Br6 Li2 Pt1 in P-31m
functional: HSE12s
calculated Eg^dir: 3.052 eV
orientationally averaged effective hole mass (harmonic average): 1.969 m_0

Cd3 S3 Te1 Zn1 in P3m1
functional: HSE06
calculated Eg^dir: 0.619 eV

BaSiSe3 in C2/m
functional: HSEsol
calculated Eg^dir: 3.255 eV

As1 In3 P2(100) in C2, 12.6 Å film
functional: r2SCAN
calculated Eg^dir: 1.252 eV